First-principles data

| Compound | Space group | Functional | Result |
|---|---|---|---|
| Mg3Ca4 | R-3 | DFT (r2SCAN) | crystallographic density D_x 1.69 g/cm³; energy relative to the most stable decomposition products 36 meV atom⁻¹; cohesive energy of the solid 1.98 eV per atom; total DOS at the Fermi energy 0.91 per eV per atom |
| (10-14) Cr2Nb2C3 surface | R-3m | r2SCAN+rVV10 | work function Φ 3.83 eV |